{"compound": "amorphous SiO2 with 4.1×10¹⁴ OH/cm²", "system": "reaction O-H* + O-NbCl4* → (O)2NbCl3* + HCl (later ligand exchange; following O-H* + NbCl5 → O-NbCl4* + HCl; the grafted Nb is bonded to one O and one OH of the surface), lateral cell area of 1.45 nm²", "method": "ωB97M-V//r²SCAN+rVV10", "remark": "r2SCAN+rVV10 missed its lab check on barriers; a higher saddle may lie on the way; one patch of a glass that a learned potential made", "energy barrier [eV]": 0.64, "Ea,rev (from adsorbed products) [eV]": 0.25, "ΔE‡_overall, largest rise from any state to a subsequent one, desorption step included [eV]": 0.78}
{"compound": "H_i in the interface region of HfO2 on In-terminated InP(001)", "system": "0.5 Å into the amorphous HfO2 from interface 2, the lower cation-terminated (001) face of InP against HfO2, bonded to 1 H at charge +1, bonded to 1 Hf + 1 In at charge -1", "method": "HSE", "remark": "one site in one model; one charge is only metastable; the defect moves or rebonds away from this site; a charge may be bound only by the small cell; this method missed its lab check", "0/-1 CTL referenced to the VBM of amorphous HfO2 [eV]": 3.22, "conduction band minimum of amorphous HfO2 minus the (0/-1) charge transition level [eV]": 2.33}
{"compound": "bixbyite In2O3", "system": "nitrogen-magnesium pair (NO–MgIn), charge +2, spin 1, on the In site with 6 O at a mean 2.19 Å, about C1 symmetry, nucleus: N with 1 O at 1.26 Å, 1 Mg at 2.33 Å and 2 In at 2.51 to 2.55 Å, part of the defect and with the most spin", "method": "r²SCAN on HSE06 geometries", "e²Qq/h (¹⁴N) [MHz]": 2.13, "spin density integrated over the atom's Voronoi cell [electrons]": 1.217}
{"compound": "O vacancy close to the o-HfO2(100)/a-Al2O3 heterointerface", "system": "within a-Al2O3, 4.2 Å beyond interface 1, first shell of 3 Al", "method": "HSE", "remark": "one site in one model; not converged with the cell's size; a lower structure may be missing; this method missed its lab check", "trap level Et(+2/0) referenced to EV of orthorhombic HfO2 [eV]": 3.76, "(+2/0) transition level below the conduction band minimum of orthorhombic HfO2 [eV]": 2.27, "+2/0 CTL referenced to the VBM of amorphous Al2O3 [eV]": 3.31, "conduction band minimum of amorphous Al2O3 minus the (+2/0) charge transition level [eV]": 2.13}
{"compound": "YAl3N4", "space_group": "Cm", "system": "Nb on Al's site, an ordered alloy, on the 2a site with 4 N neighbours at a mean 1.95 Å, with the pure elements as reservoirs", "method": "HSE", "remark": "a hybrid suits this metal reservoir poorly; not checked against measurements", "defect formation energy with EF halfway between the VBM and CBM [eV]": 0.57, "thermodynamically stable charge state at EF = E_VBM + Eg/2 [e]": 2, "E_form at the VBM (q = +2) [eV]": -3.16, "E_form at the VBM (q = +1) [eV]": -0.73, "E_form at the VBM (q = 0) [eV]": 2.14}
{"compound": "cleavage of SiH3N(CH3)2* into SiH2N(CH3)2* + H* on a δ-Ni2Si(100) slab (cell axes b < a < c) terminated by Ni and pre-covered by 13.4 Si per nm²", "system": "lateral cell area: 1.05 nm²", "method": "rev-vdW-DF2", "remark": "this method missed its lab check on clean surfaces' barriers; the surface itself rearranges; it binds differently on the clean surface", "transition-state destabilization relative to the clean surface, both energies referenced to the gas (positive = less stable) [eV]": 1.62}
{"compound": "antipolar orthorhombic ZrO2 (Pbca) with 3.12% of the cations replaced by Y and 1.56% of the anions by Cl", "system": "zero external stress, random alloy modelled by one Zr31YO63Cl SQS", "method": "DFT-LDA", "remark": "not checked against measurements", "energy relative to the polar orthorhombic Pca2_1 phase [meV per formula unit]": -15.1}
{"compound": "cubic O3Y2", "space_group": "Ia-3", "system": "hafnium-germanium pair (HfY–GeY), most stable geometry for each charge state", "method": "r²SCAN", "remark": "not checked against measurements", "lowest principal elastic dipole moment at charge -2 and EF = Ev (positive sign: defect expands the lattice) [eV]": -3.1, "intermediate principal component of the defect elastic dipole in charge state -2, Fermi energy at the valence-band maximum, positive for a defect that expands the host [eV]": 6.8, "largest principal value of the elastic dipole tensor in charge state -2 with the Fermi level at the VBM (positive for lattice expansion) [eV]": 7.8}
{"compound": "a-InZnO (In:Zn = 5:1)", "system": "In atom (bonded to 6 O; 2.44 Å from the defect) at interstitial H (charge +1; as a hydroxyl; nearest metals Zn at 2.3 Å, In at 2.4 Å, In at 2.4 Å, In at 2.6 Å and In at 3.7 Å)", "method": "LAK on r²SCAN geometries", "remark": "such values missed their lab check, which had only other elements; a learned potential made the glass", "nuclear quadrupole interaction constant C_Q(¹¹⁵In) [MHz]": 217}
{"compound": "amorphous In-Ga-Zn oxide (In:Ga:Zn = 2:1:2)", "system": "O atom (of a hydroxyl; neighbours Zn at 1.94 Å (which has 4 O), In at 2.06 Å (5 O); H at 0.987 Å; 0.99 Å from the defect) at interstitial H (charge +1; as a hydroxyl; nearest metals Zn at 2.5 Å, In at 2.7 Å, Zn at 2.7 Å, In at 2.8 Å and In at 3.5 Å)", "method": "r²SCAN", "remark": "such values missed their lab check; a learned potential made the glass; includes a lasting rearrangement of the glass", "¹⁷O C_Q [MHz]": 6.85, "ηQ": 0.62}
{"compound": "2H-stacked MoTe2 (P63/mmc) in which selenium substitutes for 1% of the tellurium atoms (impurity density 2.6×10²⁰ cm⁻³)", "system": "layered crystal in bulk form, neutral dopant superlattice, r2SCAN+rVV10 cell parameters of the undoped host, SOC excluded", "method": "r²SCAN on r²SCAN+rVV10 geometries", "remark": "not checked against measurements", "rms electron–defect scattering matrix element of the dopant multiplied by supercell volume Ω, for q = 0.71 Å⁻¹ at 0.00 eV from the conduction band edge [eV Å³]": 13}
{"compound": "O vacancy in the vicinity of the a-SiO2/a-Al2O3 interface", "system": "6.1 Å into the amorphous SiO2 from interface 1, total charge 0, reaction: among the atoms of Si-Si + H2O, a step that breaks O-H and forms Si-H", "method": "RPBE", "remark": "one path at one site in one model; may include a change elsewhere in the stack; the start is hardly a minimum; not checked against measurements", "energy of the final state relative to the initial state [eV]": -2.94}
{"compound": "monoclinic HfO2", "system": "lutetium-carbon pair (LuHf–CO), charge 0, spin 1/2, on the O site with 3 Hf at a mean 2.08 Å, about C1 symmetry, nucleus: Lu with 6 O at 2.15 to 2.33 Å, part of the defect, 2.86 Å from the atom with the most spin", "method": "HSE", "remark": "the isotropic part lacks core polarization", "smallest-magnitude principal ¹⁷⁵Lu hyperfine value [MHz]": -8.30, "principal ¹⁷⁵Lu hyperfine value (middle in size) [MHz]": -9.76, "principal ¹⁷⁵Lu hyperfine value (largest in size) [MHz]": -12.3}
{"compound": "AlN", "system": "vacancy-gallium pair (VAl–GaAl), charge 0, spin 3/2, about Cs symmetry, nucleus: Al with 4 N at 1.87 to 1.89 Å, 1.88 Å from the atom with the most spin, mean of 2 alike", "method": "HSE", "remark": "the isotropic part lacks core polarization", "isotropic ²⁷Al HFCC [MHz]": -7.39, "axial part b of the aluminum-27 hyperfine interaction (A∥ = A_iso + 2b) [MHz]": 0.45}
{"compound": "CMo", "space_group": "P-6m2", "system": "dissolved Ag, chemical potentials bounded by the elemental phases or spontaneous vacancy formation, competing compounds not considered", "method": "RPBE on r²SCAN geometries", "remark": "not checked against measurements", "equilibrium activation energy for diffusion by the interstitial mechanism, relative to its most stable site (Mo-rich limit) [eV]": 7.96, "equilibrium activation energy for diffusion by the interstitial mechanism, relative to its most stable site (C-rich limit) [eV]": 8.33}
{"compound": "single Pd atom adsorbed on the pristine β-Si3N4(0001) surface", "method": "r²SCAN+rVV10", "remark": "this method missed its lab check on barriers; the surface is metastable, as it has a lower form", "adatom migration barrier for hopping in the most favorable direction [eV]": 2.177}
{"compound": "H-Si(100) surface (2×1, 1 H on each dimer atom)", "system": "etch step (*Si)2(*SiH)SiH + H(g) → (*Si)2SiH2 + *SiH• (H• breaking the Si-Si dimer bond; biaxially strained by +2%), 1.23 nm² slab model", "method": "r²SCAN+rVV10", "remark": "this method missed its lab check on barriers; for an etchant aimed at that atom, though a free one may go elsewhere; no saddle was found; semilocal DFT tends to lower or remove radicals' barriers", "barrier height above the first point on the reaction path [eV]": 0.00}
{"compound": "zinc-blende SZn", "system": "germanium-for-zinc substitution (GeZn), spin magnetic moments of 0 and 1 μB in charge states +2 and +1, respectively", "method": "DD-r²SCAN", "(2+/1+) thermodynamic transition level above the valence band edge [eV]": 1.89, "(2+/1+) thermodynamic transition level below the conduction band edge [eV]": 2.04}
{"compound": "C substituting for O, with H added, near the a-Al2O3/a-InGaZnO4 interface", "system": "at a depth of 6.9 Å in amorphous InGaZnO4 from interface 1", "method": "HISS", "remark": "one site in one model; includes a wider rearrangement of the stack; an unsure charge correction; the passivant doesn't stay bonded at the defect; its depth differs with its charge; not checked against measurements", "binding energy of H relative to a free H atom (positive if bound), Fermi level at the VBM of amorphous InGaZnO4 [eV]": 6.04, "energy released on binding a free H atom, with the Fermi level at mid-gap of amorphous InGaZnO4 [eV]": 4.27, "binding energy of H relative to a free H atom (positive if bound), Fermi level at the CBM of amorphous InGaZnO4 [eV]": 2.49}
{"compound": "amorphous InGaZnO4 (cooled at 270 K/ps)", "system": "In atom (neighbours O at 2.05, 2.06, 2.12, 2.27 and 2.33 Å; nearest metal In at 3.28 Å; 6.58 Å from the defect) at an O vacancy holding one H (charge 0; as H on metal; the missing O was bonded to 2 In and 1 Zn; nearest metals In at 2.0 Å, Zn at 2.1 Å, In at 2.6 Å, Ga at 3.2 Å and Ga at 3.3 Å)", "method": "LAK on r²SCAN geometries", "remark": "not checked against measurements; a learned potential made the glass; it may ionize in a larger cell; the isotropic part lacks core polarization; this form is never the stable one in HSE06", "¹¹⁵In Fermi contact hyperfine coupling [MHz]": 262, "principal ¹¹⁵In hyperfine coupling constant of least magnitude [MHz]": 258, "¹¹⁵In hyperfine interaction along the principal axis of second-strongest coupling [MHz]": 258, "largest-magnitude principal value of the ¹¹⁵In hyperfine tensor [MHz]": 271}
{"compound": "Cu(vtms) adsorbed on Al/Cu-terminated η2-CuAl(001) (axes b < c < a)", "system": "vtms: vinyltrimethylsilane, SiC5H12", "method": "rev-vdW-DF2", "remark": "this method missed its lab check", "formation energy referenced to solid Cu and gas-phase CH4, SiH4 and H2 [eV]": 2.15}
{"compound": "gas-phase dissociation CrO2Et2⁺ (rearranged) → CrO2Et + C2H5⁺", "method": "ωB97M-V//ωB97X-D3(BJ)", "remark": "not checked against measurements; unsure, as CCSD(T) disagrees; the double hybrid and the other functionals disagree", "energy of dissociation at 0 K [eV]": 2.11}
{"compound": "isolated slab with 5 metal-atom layers built from bulk antipolar Pbca ZrO2 in the (211) orientation", "system": "orientation referred to a 10.1 Å × 5.3 Å × 5.1 Å cell, in-plane strain εxx = εyy = -3%, uncovered faces", "method": "PBEsol on r²SCAN+rVV10 geometries", "remark": "not checked against measurements", "surface energy (mean of both faces, relative to the equally strained crystal) [J m-2]": 1.01, "formation energy from unstrained monoclinic (P21/c) bulk [meV per cation]": 378.1, "energy of the bulk counterpart under the same strain above the strain-free bulk P21/c phase [meV per cation]": 106.9, "absolute vacuum-level difference between the two surfaces [eV]": 0.00}
{"compound": "α-Al2O3", "space_group": "R-3c", "system": "silicon-nitrogen pair (SiAl–NO), charge -1, spin 1/2, about C1 symmetry, nucleus: O with 3 Al at 1.79 to 1.91 Å, 2.37 Å from the atom with the most spin", "method": "HSE", "remark": "this charge is never the stable one", "principal component of A(¹⁷O) with the smallest absolute value [MHz]": -71.7, "¹⁷O A-tensor eigenvalue of intermediate magnitude [MHz]": -71.8, "¹⁷O principal hyperfine coupling constant (largest in magnitude) [MHz]": -101, "core-polarization contribution to the ¹⁷O isotropic hyperfine coupling constant [MHz]": 6.48}
{"compound": "fluorine diffusion along the CSL heterointerface of Rh(111) and Al-terminated α-phase Al2O3(0001)", "system": "surface cell ratio 3:1, misorientation 30°, ε1 = -2.2% and ε2 = -2.2% in Al2O3", "method": "GGA-PBEsol", "remark": "the same calculation in r2SCAN missed its lab check; an idealized interface; the cell's two interfaces act on each other across the thin layer", "activation energy Q for diffusion parallel to [-101], incl. any defect formation [eV]": 2.17, "activation energy Q for diffusion parallel to [1-21], incl. any defect formation [eV]": 2.17}
{"compound": "Al(C2H5)3Cl(ads) → Al(C2H5)2Cl(ads) + C2H5(ads) on Al/Cu-terminated θ CuAl2(101)", "method": "harmonic transition-state theory on optB88-vdW//rev-vdW-DF2", "remark": "the same calculation in rev-vdW-DF2 missed its lab check on barriers; an earlier saddle may be higher; only an estimate, as no saddle converged", "decadic logarithm of the forward rate coefficient in s⁻¹ at 200 °C": 10.7, "decadic logarithm of the forward rate coefficient in s⁻¹ at 300 °C": 11.1, "decadic logarithm of the forward rate coefficient in s⁻¹ at 400 °C": 11.3, "log₁₀(k_−1/s⁻¹), reverse step, per site with θ = 1 for each reacting adsorbate, T = 300 °C": 4.3}
{"compound": "one adsorbed Bi atom on an Mo(211) substrate", "method": "r²SCAN+rVV10", "remark": "this method missed its lab check on metal adatoms; the slab's magnetism may be an artefact", "energy of adsorption from the free atom (negative for stable adsorption) [eV]": -4.809}
{"compound": "amorphous In-Ga-Zn-O (In:Ga:Zn = 4:1:1)", "system": "Zn atom (neighbours O at 1.89, 2.00, 2.02 and 2.06 Å; nearest metal In at 2.98 Å; 3.1 Å from the defect) at an O vacancy (charge +2; the missing O was bonded to 2 In and 1 Ga; nearest metals In at 2.0 Å, Ga at 2.1 Å, In at 2.7 Å, Zn at 3.1 Å and Ga at 3.1 Å)", "method": "LAK ΔSCF on r²SCAN geometries", "remark": "not checked against measurements; a learned potential made the glass; without the cell's charged background, about 0.2 eV higher per unit of positive charge", "XPS chemical shift ΔEb of the Zn 2p level relative to its mean in the defect-free film [eV]": 0.23}
{"compound": "a shorted capacitor of polar (Pca21) Hf0.5Zr0.5O2 (001) between N-ended TiN(111) electrodes", "system": "8 cation planes thick, ordered alloy, rock-salt TiN strained to fit the film, abrupt single-domain model, polarization counted from cubic fluorite, with 1/2 O added for each outermost cation at its top interface, polarized toward the top interface", "method": "RPBE on r²SCAN+rVV10 geometries", "remark": "not checked against measurements; an electrode reconstructed; an electrode reconstructed in the reference capacitor", "ΔΦBn (top interface, vs. stoichiometric interface) [eV]": -1.50}
{"compound": "Si2N2O", "space_group": "Cmc21", "system": "C on N's site next to P on Si's site, charge +1, spin 1/2, about C1 symmetry, nucleus: O with 2 Si at 1.61 to 1.63 Å, 2.79 Å from the atom with the most spin", "method": "r²SCAN on HSE06 geometries", "CQ(¹⁷O) [MHz]": -4.93, "spin density integrated over the atom's Voronoi cell [electrons]": 0.016}
{"compound": "unmodified GaN (10-10) surface", "system": "ordered monolayer of the carboxylic acid C12H24O2 (R-COOH → RCOO* + H*, R = undecyl, H* on a surface anion), grafting density 2.43 molecules/nm², 2 per simulation cell", "method": "optB88-vdW on rev-vdW-DF2 geometries", "remark": "this kind of calculation missed its lab check; such changes were mostly too negative", "coating-induced work function change Δφ from the vacuum level shift under flat-band conditions [eV]": -1.05}
{"compound": "pristine Rh(111) slab", "system": "band of the skeletal bend at B bonded to two F and two Rh (mixed with the symmetric B-F stretch of F bonded to B; the higher in wavenumber of 2 such; one mode per cell) at the reacting site before the step F* + BF2* → BF3 (earlier: BF3 dissociates at its bond to F), A_cell = 1.0 nm²", "method": "r²SCAN+rVV10", "contrib. of named motion to band [%]": 67}